| Formula | Space group | Case | Functional | Remark | Result |
|---|---|---|---|---|---|
| Sr3Ru2O5Br2 | I4/mmm, no. 139 | biaxially strained by +1.5% in the (001) plane | PET-OMAD-S (machine-learned potential) | - | energy relative to the unstrained cell 1.913 meV/atom; mean in-plane stress, positive in tension 1.087 GPa |
| fluorite ThO2 | - | +2% (001) biaxial strain, out-of-plane dimension fixed | r2SCAN | - | energy relative to the unstrained cell 17.08 meV/atom; mean in-plane stress, positive in tension 8.970 GPa |
| Ge2BiSb3Te8 | Pm, no. 6 | strained +2.25% in shear between [100] and [010] | r2SCAN | - | energy relative to the unstrained cell 0.712 meV/atom; shear stress 0.394 GPa |
| La2TaNbO8 (lanthanum tantalum niobium oxide) | P2, no. 3 | +1% axial strain along [001] at fixed cross-section | MACE-MPA-0+D3(BJ) (machine-learned potential) | - | energy relative to the unstrained cell 0.966 meV/atom; uniaxial stress, positive in tension 2.253 GPa |
| ZrTaSi2 (zirconium tantalum silicide) | P21/m, no. 11 | -1.6% uniaxial deformation along [001] | PET-OMAD-S (machine-learned potential) | - | energy relative to the unstrained cell 2.657 meV/atom; uniaxial stress, positive in tension -3.060 GPa |
| SrHfO3 (strontium hafnium oxide) | P4/mbm, no. 127 | -4.5% (110) biaxial strain, out-of-plane dimension fixed | PBEsol | doubtful | energy relative to the unstrained cell 85.69 meV/atom |
| ordered In0.5Al1.5O3 | R3, no. 146 | biaxially strained by +3% in the (11-20) plane | SevenNet-0+D3(BJ) (machine-learned potential) | - | energy relative to the unstrained cell 17.98 meV/atom; mean in-plane stress, positive in tension 9.653 GPa |
| ordered Ga0.5Al0.5N | P3m1, no. 156 | biaxially strained by -1% in the (0001) plane | PET-OMat-S (machine-learned potential) | - | energy relative to the unstrained cell 3.066 meV/atom; mean in-plane stress, positive in tension -4.474 GPa |
| rhodochrosite (MnCO3) | R-3c, no. 167 | -1% uniaxial deformation along [11-20] | PET-OMat-S (machine-learned potential) | - | energy relative to the unstrained cell 0.544 meV/atom; uniaxial stress, positive in tension -1.575 GPa |
| TiSiO4 | Cmmm, no. 65 | biaxially strained by -0.75% in the (010) plane | PBEsol | - | energy relative to the unstrained cell 2.759 meV/atom; mean in-plane stress, positive in tension -6.027 GPa |
| In8P3As2Sb3 | Pm | +3% biaxial strain in the (100) plane | PBEsol | doubtful | energy relative to the unstrained cell 15.83 meV/atom |
| ordered KCl0.5Br0.5 | R-3m, no. 166 | biaxially strained by +0.5% in the (0001) plane | r2SCAN | - | energy relative to the unstrained cell 0.069 meV/atom; mean in-plane stress, positive in tension 0.120 GPa |
| Co3RhAl4 intermetallic | Im-3m, no. 229 | biaxially strained by -0.75% in the (110) plane | PET-OMAD-S (machine-learned potential) | - | energy relative to the unstrained cell 1.616 meV/atom; mean in-plane stress, positive in tension -2.990 GPa |
| Pb3ZrTi2O9 (lead zirconium titanium oxide) | P4mm, no. 99 | biaxially strained by -2% in the (001) plane | SevenNet-l3i5 (machine-learned potential) | doubtful: it relaxed to a cell whose proportions differ from the given one's by over 8% | energy relative to the unstrained cell 4.419 meV/atom; mean in-plane stress, positive in tension -2.562 GPa |
| CoNi3Si4 (cobalt nickel silicide) | R3, no. 146 | +2% axial strain along [0001] at fixed cross-section | PET-MAD-S 1.6 (machine-learned potential) | - | energy relative to the unstrained cell 2.982 meV/atom; uniaxial stress, positive in tension 4.226 GPa |
| AlGeSiO6 | P2, no. 3 | +1.6% (001) biaxial strain, out-of-plane dimension fixed | PET-OMAD-S (machine-learned potential) | - | energy relative to the unstrained cell 5.066 meV/atom; mean in-plane stress, positive in tension 3.113 GPa |